r2SCAN run on copper tantalum telluride in Fmm2 finished: volume = 26.6 Å³/atom
r2SCAN run on LiN4Ti3 in Pm-3m finished: volume = 9.1 Å³/atom
r2SCAN run on FeH3Mg in Pm-3m finished: volume = 7.1 Å³/atom
Boltzmann equation in the hybrid HSE06 run on Pt2IrTeSe5 in Pm, temperature: 300 finished: mean lattice thermal conductivity at 300 K by the Boltzmann equation in HSE06 = 22.75 W/(m K), lattice thermal conductivity in its worst direction at 300 K by the Boltzmann equation in HSE06 = 3.81 W/(m K), ratio of the best direction's lattice thermal conductivity to the worst's at 300 K by the Boltzmann equation in HSE06 = 12.10, mean width of the phonons, as a share of their frequency, at 300 K by the Boltzmann equation in HSE06 = 0.27 %, share of the lattice thermal conductivity that is tunnelling between modes at 300 K by the Boltzmann equation in HSE06 = 0.35 %